Task: estimate the HSE06 hybrid DFT result for an O vacancy near the interface of SiO2 on both polar faces of 4H-SiC (2.5 Å from the C-face 4H-SiC (000-1) interface (interface 2) into the amorphous SiO2, bonded to 2 Si) (remark: one site in one model; this method missed its lab check).
Answer: (+2/0) charge transition level above the VBM of 4H-SiC 0.43 eV, depth of the +2/0 charge transition level below the conduction band edge of 4H-SiC 2.70 eV, Et − Ev (+2/0), a-SiO2 2.69 eV and trap depth below the conduction band of amorphous SiO2, +2/0 transition 4.78 eV